hydroxylated monoclinic HfO2(-111), with 2.3 terminal OH and 2.3 bridging OH per nm², C atom (in C9H17N2Zr; bonded to 3 H and N; one of 4 alike) of the adsorbed product of the step O-H* + ZrCp(NMe2)3 → O-Zr(C5H5)(NMe2)2* + HNMe2, coverage 0.76 per nm² | r²SCAN+rVV10 (remark: the product may have lower forms) | internuclear distance of the carbon-hydrogen bond: 1.09 Å | internuclear distance of the carbon-nitrogen bond: 1.48 Å | vertical offset Δz from the highest non-H atom of the pre-adsorption surface: 1.2 Å